Computed values

intermetallic V4GaAl4 (I4/mmm, No. 139) by DFT (r2SCAN) => V_zz at the V nucleus 1.41 ×10²¹ V/m², vanadium electric field gradient (EFG) asymmetry parameter 0.83, absolute value of the nuclear quadrupole coupling constant of vanadium 1.78 MHz, frequency of the uppermost V NQR line 0.353 MHz, V_zz at the Ga nucleus 4.89 ×10²¹ V/m², gallium electric field gradient (EFG) asymmetry parameter 0.00
tau-Al3Ni20B6 by DFT (r2SCAN) => reflectance at 450 nm 44 %, reflectance at 550 nm 54 %, reflectance at 633 nm 57 %, reflectance at 650 nm 58 %
intermetallic ZrTiPt (Imma, No. 74) by DFT (r2SCAN) => ⟨V_Bader⟩(Zr) 15.9 Å^3, ⟨V_Bader⟩(Ti) 12.6 Å^3, ⟨V_Bader⟩(Pt) 25.0 Å^3
CaCoC2 (calcium cobalt carbide) (Cc, No. 9) by DFT (r2SCAN) => Ca 3d contribution to N(E_F) in states per eV per Ca atom 0.029, Co 3d contribution to N(E_F) in states per eV per Co atom 0.18, C 2p contribution to N(E_F) in states per eV per C atom 0.016
intermetallic Y5Rh2Sn (I4/mcm, No. 140) by DFT (r2SCAN) => minimum yttrium–rhodium bond distance d_min 2.89 Å, minimum yttrium–tin bond distance d_min 3.30 Å
Na3Ce2ScSe6 (sodium cerium scandium selenide) (C2/m, No. 12) by r²SCAN+rVV10 => minimum scandium–selenium bond distance d_min 2.76 Å, minimum cerium–selenium bond distance d_min 2.95 Å, minimum sodium–selenium bond distance d_min 2.96 Å
SrCa3Mn3TiO12 (Amm2) by r²SCAN+U => V_zz at the Sr nucleus 0.41 ×10²¹ V/m², strontium electric field gradient (EFG) asymmetry parameter 0.94, absolute value of the nuclear quadrupole coupling constant of strontium 3.05 MHz, frequency of the uppermost Sr NQR line 0.470 MHz, V_zz at the Ti nucleus -3.82 ×10²¹ V/m², titanium electric field gradient (EFG) asymmetry parameter 0.06
Rb4NaNp3O12 (rubidium sodium neptunium oxide) (Im-3m, No. 229) by r²SCAN shifted to the HSE06 gap => direct-transition absorption onset at α = 10 × 10⁴ cm⁻¹ 4.38 eV, direct-transition absorption coefficient α(589 nm) 0.00 per μm, ideal PCE at 0.5 μm absorber thickness (direct transitions only) 0.2 %
CuAlCr4S8 (copper aluminum chromium sulfide) (F-43m, No. 216) by DFT (r2SCAN) => mean-field critical temperature 118 K, Curie–Weiss temperature 85 K, spin wave (SW) bandwidth W_SW 30 meV, speed of the fastest magnons 2.0 km s⁻¹
Cr2V4O13 (P21/c) by r²SCAN+U shifted to the HSE06 gap => n_∞ 2.09, ion-clamped dielectric constant 4.38, optical constant n at 589 nm 2.19, Δn(λ → ∞) 0.039, double refraction for 589 nm light 0.041, Abbe number 15
Ba5Co5O13Cl (C2/m) by r²SCAN+U => V_zz at the Cl nucleus -0.51 ×10²¹ V/m², chlorine electric field gradient (EFG) asymmetry parameter 0.50, absolute value of the nuclear quadrupole coupling constant of chlorine 1.00 MHz, frequency of the uppermost Cl NQR line 0.523 MHz
PbCm2Si2S8 (Cc, No. 9) by DFT (r2SCAN) => average Bader charge of Pb 1.18 e, mean net Bader charge per curium atom 1.93 e, average Bader charge of Si 2.71 e, average Bader charge of S -1.31 e